Q: What does HSE06 on a learned potential's paths give for Ba migration by the vacancy mechanism in BaGe4O9 [P321] (charge: 2, path: the easiest)?
A: The migration barrier is 1.07 eV.

Task: estimate the HSE06 result for the Zr–vacancy pair moving on the In sublattice in bixbyite indium sesquioxide (doubly negative).
Answer: E<sub>m</sub> (3D) 2.88 eV and peak energy of the highest guest-atom jump 2.88 eV

Q: What does r2SCAN give for interstitial Ca (Ca<sub>i</sub>) diffusion in zinc blende ZnS (doubly positive)?
A: The E<sub>m</sub> (3D) is 0.80 eV.

Q: What does RPA+ on r2SCAN's orbitals give for interstitial Cu (Cu<sub>i</sub>) diffusion in garnet Y<sub>3</sub>Al<sub>5</sub>O<sub>12</sub> (doubly positive, unpaired electrons: 1) (remark: this method missed its lab check)?
A: The activation energy for migration along [1 -1 -1] is 0.52 eV.